With HSE06, we obtain for Bi4Ta2O11 in P-1 a calculated smallest valence-to-conduction band separation at the same k-point of 4.14 eV, a calculated E_g^SOC of 3.76 eV, a crystal density of 9.16 g cm⁻³ and a formation energy with respect to competing phases of -1 meV/atom. In the lab, Bi4Ta2O11 (phase not stated) shows a density of 9.306 g/cm³ (from XRD lattice parameters). Calculations on Ag3(NO3)Se in P213 with r2SCAN+rVV10 yield a cell volume per atom of 15.9 Å³ per atom. Calculations on the (100) surface of MgFe2O4 in Fd-3m with RPBE yield an adsorption energy of atomic oxygen at the GGA-RPBE level of 1.91 eV, an adsorption energy of atomic chlorine at the GGA-RPBE level of -0.31 eV and an oxygen adsorption energy minus chlorine adsorption energy calculated with the RPBE functional of 2.22 eV. With RPBE, we obtain for a (100)-oriented surface of cubic perovskite strontium ferrate(IV) (remark: on the FeO2 side of (100), N next to Fe, H to Fe and O) a dissociative adsorption barrier of gas-phase NH3 (RPBE) of 0.02 eV, a RPBE energy barrier for NH3 dissociation from the molecularly adsorbed state of 0.53 eV and an E_TS for NH3 dissociation in RPBE of 0.019 eV. Calculations on the F interstitial in AgMg2GaTe4 in I-42m with r2SCAN+rVV10, against HSE06's band edges yield an acceptor ionisation energy (E_A − E_V) of 0.45 eV and a min(E_T − E_V, E_C − E_T) for the deepest defect level of 0.45 eV. Calculations on manganese(II) ferrocyanide (Mn2Fe(CN)6) in P-31m with r2SCAN yield a formation energy per atom of 0.01 eV per atom. With r2SCAN, we obtain for a Nb2Pt3(110) slab in Immm a γ_surf of 2.10 J/m2. Calculations on a Pd4B(001) slab in C2/c with the study of adsorption in the RPA (on RPBE's orbitals and structures) yield a RPA site-preference energy of CO (top minus best other site) of 0.28 eV. With r2SCAN, we obtain for a Hf3Ni3Sb4(110) slab in I-43d a r2SCAN-calculated energy of nondissociative adsorption of CH4 of -0.26 eV. With r2SCAN+D4, we obtain for a (101)-oriented surface of titanium tritelluride (TiTe3) in P21/m a γ_surf of 0.21 J/m2. With r2SCAN+rVV10, we obtain for Ga3AsS3 in Cm a K_0 of 48 GPa. With r2SCANh, we obtain for Sr24W7SeO48 in P-1 a formation energy per atom of -2.89 eV per atom.